Simulation summary

- gaseous IrBr4, name: iridium tetrabromide: PBE0-D3(BJ)//ωB97X-D3(BJ) (remark: a ground state's spin is unsure) relative electronic energy of the quartet state (doublet = 0) 0.00 eV
- gaseous Nb(OEt)3⁻, doublet, anion of: triethoxoniobium: PBE0-D3(BJ)//ωB97X-D3(BJ) (remark: the ion is at best metastable) relative electronic energy of the quartet state (doublet = 0) 0.00 eV
- gaseous TaCl(NH2), name: amidochlorotantalum: B2GP-PLYP-D3(BJ)//ωB97X-D3(BJ) (remark: a ground state's spin is unsure) relative electronic energy of the quartet state (doublet = 0) 0.00 eV
- gaseous FeCpH(CO)⁻, doublet, anion of: carbonyl(cyclopentadienyl)hydridoiron: ωB97M-V//ωB97X-D3(BJ) relative electronic energy of the quartet state (doublet = 0) 0.42 eV
- gaseous Rh(NMe2)2, name: bis(dimethylamido)rhodium: ωB97M-V//ωB97X-D3(BJ) relative electronic energy of the quartet state (doublet = 0) 0.48 eV
- gaseous Zr(NH2), name: amidozirconium: PBE0-D3(BJ)//ωB97X-D3(BJ) (remark: a ground state's spin is unsure) relative electronic energy of the quartet state (doublet = 0) -0.03 eV
- gaseous NiBr(NH2)⁺, doublet, cation of: amidobromonickel: r2SCAN-D4//ωB97X-D3(BJ) (remark: a ground state's spin is unsure; an electronic state is unsure) relative electronic energy of the quartet state (doublet = 0) 0.01 eV
- gaseous Mo(NtBu)Me2⁻, doublet, anion of: (tert-butylimido)dimethylmolybdenum: B2GP-PLYP-D3(BJ)//ωB97X-D3(BJ) (remark: a ground state's spin is unsure) relative electronic energy of the quartet state (doublet = 0) 0.21 eV
- gaseous Mo(NtBu)(NMe2)2⁻, doublet, anion of: (tert-butylimido)bis(dimethylamido)molybdenum: PBE0-D3(BJ)//ωB97X-D3(BJ) relative electronic energy of the quartet state (doublet = 0) 0.20 eV
- gaseous FeCpEt(CO)⁻, doublet, rearranged, anion of: carbonyl(cyclopentadienyl)(ethyl)iron: ωB97M-V//ωB97X-D3(BJ) relative electronic energy of the quartet state (doublet = 0) 0.40 eV
- gaseous Ru(dmae)2⁺, doublet, cation of: bis(2-dimethylaminoethoxo)ruthenium: PBE0-D3(BJ)//ωB97X-D3(BJ) (remark: a ground state's spin is unsure) relative electronic energy of the quartet state (doublet = 0) -0.04 eV
- gaseous RuOF, name: fluorooxoruthenium: r2SCAN-D4//ωB97X-D3(BJ) (remark: a ground state's spin is unsure) relative electronic energy of the quartet state (doublet = 0) -0.03 eV
- gaseous MoOCl(NEtMe)⁻, doublet, anion of: chloro(ethylmethylamido)oxomolybdenum: B2GP-PLYP-D3(BJ)//ωB97X-D3(BJ) relative electronic energy of the quartet state (doublet = 0) 0.29 eV
- gaseous Co(CO)(NO)⁺, doublet, cation of: carbonyl(nitrosyl)cobalt: PBE0-D3(BJ)//ωB97X-D3(BJ) relative electronic energy of the quartet state (doublet = 0) 0.16 eV
- gaseous Zr(NEtMe)2⁻, doublet, anion of: bis(ethylmethylamido)zirconium: ωB97M-V//ωB97X-D3(BJ) relative electronic energy of the quartet state (doublet = 0) 0.57 eV
- gaseous Rh(O2CH)⁺, doublet, cation of: (formato)rhodium: B2GP-PLYP-D3(BJ)//ωB97X-D3(BJ) relative electronic energy of the quartet state (doublet = 0) 0.28 eV
- gaseous MoCp(NH2)⁻, doublet, anion of: amido(cyclopentadienyl)molybdenum: PBE0-D3(BJ)//ωB97X-D3(BJ) relative electronic energy of the quartet state (doublet = 0) 0.15 eV
- gaseous Mo(CO)2(PF3)⁺, doublet, cation of: dicarbonyl(trifluorophosphine)molybdenum: r2SCAN-D4//ωB97X-D3(BJ) relative electronic energy of the quartet state (doublet = 0) 0.45 eV
- gaseous Ru(CO)⁻, doublet, anion of: carbonylruthenium: r2SCAN-D4//ωB97X-D3(BJ) relative electronic energy of the quartet state (doublet = 0) 0.49 eV
- gaseous Rh(acac)⁻, doublet, anion of: (acetylacetonato)rhodium: PBE0-D3(BJ)//ωB97X-D3(BJ) (remark: a ground state's spin is unsure) relative electronic energy of the quartet state (doublet = 0) 0.02 eV
- gaseous OsOF2⁺, doublet, cation of: difluorooxoosmium: ωB97M-V//ωB97X-D3(BJ) relative electronic energy of the quartet state (doublet = 0) 0.53 eV
- gaseous FeCl2(CO)3⁻, doublet, anion of: tricarbonyldichloroiron: B2GP-PLYP-D3(BJ)//ωB97X-D3(BJ) (remark: spin-contaminated) relative electronic energy of the quartet state (doublet = 0) 0.40 eV
- gaseous CoI(CO)3⁺, doublet, cation of: tricarbonyliodocobalt: r2SCAN-D4//ωB97X-D3(BJ) (remark: a ground state's spin is unsure) relative electronic energy of the quartet state (doublet = 0) 0.37 eV
- gaseous MoOCl(OEt)⁻, doublet, anion of: chloro(ethoxo)oxomolybdenum: r2SCAN-D4//ωB97X-D3(BJ) relative electronic energy of the quartet state (doublet = 0) 0.15 eV